Simulation summary

1. MgPt3 [Pm-3m], (111) surface, 4.5 Å film: HSE06 (remark: doubtful: it includes the strain energy of another functional's geometry) surface energy 1.68 J/m2
2. Be1 Cd1 O2(110) surface [I-42d], 8.2 Å film: HSE06 surface energy 0.91 J/m2
3. Ge1 Ir2 La1 P1(100) surface [P4/nmm], 4.1 Å film: HSE06 (remark: doubtful: it includes the strain energy of another functional's geometry) surface energy 1.28 J/m2
4. Cu1 Ir2 Si3 Sr2(010) surface [Amm2], 10.5 Å film: r2SCAN surface energy 1.31 J/m2
5. Al2 Ti1(010) surface [Pmmn], 3.7 Å film: PET-MAD-S 1.6 (machine-learned potential) surface energy 1.55 J/m2
6. Au1 S4 V2(100) surface [Imm2], 7.8 Å film: PBEsol surface energy 1.17 J/m2
7. Co1 Se2 Ti6(10-10) surface [P-62m], 11.9 Å film: r2SCAN surface energy 1.31 J/m2
8. Be1 S2 Zn1(100) surface [Pna21], 9.3 Å film: r2SCAN surface energy 0.55 J/m2